Calculated properties

a mean-field microkinetic model on optB88-vdW//rev-vdW-DF2 (worse than guessing on published processes) gives deposition of rhodium on Rh(111) by thermal ALD cycles of Rh(CF3COCHCOCF3)(CO)2/H2O2 (doses: 10 Pa for 2 s then 100 Pa for 10 s, with 5 s purges, hfac: hexafluoroacetylacetonate) (remark: this model missed its lab check; depends on steps whose barriers are unknown; the model has no sink for the precursor's carbon, so any that stays limits growth; no growth of Rh, with solid RhO2 favoured; that may be false, as this functional puts deposition too far uphill; not yet steady) a net number of Rh atoms deposited per unit area per cycle at 300 °C of 0.10 atoms/nm².